Simulation summary

Crystal; Space group; Method; Remark; Magnetic moment per atom [μB per atom]
SrSmIr; Pbcm; r2SCAN meta-GGA; 4f moments left out; 0.00
HgTlSi5As3; P3m1; r2SCAN+rVV10; -; 0.00
BaFe2O4; Ama2; r2SCAN+U; -; 0.00
β-TiCl3; P63/mcm; rev-vdW-DF2; -; 0.00
Na2AgSbS4; P-42m; r2SCAN meta-GGA; -; 0.00
Cs2AgCl4; Cmmm; HSE06 hybrid DFT; -; 0.00
Zr4C3N; P63/mmc; r2SCAN meta-GGA; -; 0.00
BaAg2TiSe4; Cc; r2SCAN meta-GGA; -; 0.00